{"formula": "EuB2O3F2", "sg": "P31m", "xc": "GGA-PBEsol", "Hubbard-I promotion energy of an f electron into empty conduction states [eV]": 4.2}
{"formula": "Ca2InN", "sg": "Cmcm", "xc": "GGA-PBE", "crystal density [g/cm³]": 3.87, "decomposition energy (negative if stable) [meV atom⁻¹]": -31, "energy of cohesion [eV/atom]": 3.54, "DOS(EF) [per eV per atom]": 0.32, "experiment": "Ca2InN (orthorhombic): density 3.915 g/cm³ (single crystal, 160 K, X-ray density from lattice parameters)"}